Simulation summary

- (110) 180° domain wall in tetragonal PbTiO$_3$, at +1% biaxial strain perpendicular to the polar axis: r2SCAN+rVV10 (remark: this method missed its lab check) tanh-profile domain wall width, 2ξ 3.1 Å
- (11$\bar{2}$0) 180° domain wall in R3c LiTaO$_3$, Y-wall, c-plane biaxial strain +2%: r2SCAN+rVV10 tanh-profile domain wall width, 2ξ 2.9 Å
- (100) 180° domain wall in tetragonal BaTiO$_3$, at -1.5% biaxial strain perpendicular to the polar axis: r2SCAN+rVV10 (remark: this method missed its lab check) tanh-profile domain wall width, 2ξ 2.2 Å